First-principles data

amorphous HfO<sub>2</sub> with 6.7×10¹⁴ OH/cm², HfCl4 adsorbed on a full inhibitor layer of butyl(dimethylamino)dimethylsilane (bound by SiMe2(nBu)(NMe2) + H* → SiC6H15* + C2H7N; 2.5 per nm²), 1.19 nm² supercell; ωB97M-V//r²SCAN+rVV10 (remark: not checked against measurements; one patch of a glass that a learned potential made); molecular ΔE<sub>ads</sub> (negative for binding) -0.55 eV
amorphous SiO<sub>2</sub> with 4.1×10¹⁴ OH/cm², MoO2Cl2 adsorbed on a full inhibitor layer of (dimethylamino)dimethyl(octyl)silane (bound by SiMe2(nOct)(NMe2) + H* → SiC10H23* + C2H7N; 2.8 per nm²), less one molecule per cell,, 1.45 nm² supercell; rev-vdW-DF2//r²SCAN+rVV10 (remark: not checked against measurements; one patch of a glass that a learned potential made; the reference layer relaxed to a lower form; the slab has a lower form); molecular ΔE<sub>ads</sub> (negative for binding) -0.49 eV
TiN (100), bare, bis(N,N'-diisopropylacetamidinato)manganese adsorbed on a full inhibitor layer of aniline (bound by aniline → C6H6N* + ½ H2; 4.5 per nm²), 1.78 nm² supercell; rev-vdW-DF2//r²SCAN+rVV10 (remark: not checked against measurements); molecular ΔE<sub>ads</sub> (negative for binding) -0.62 eV
bare W(110), tetraisopropoxohafnium adsorbed on a full inhibitor layer of aniline (bound by aniline → C6H6N* + ½ H2; 2.7 per nm²), 1.48 nm² cell; optB88-vdW//r²SCAN+rVV10 (remark: not checked against measurements); molecular ΔE<sub>ads</sub> (negative for binding) -1.62 eV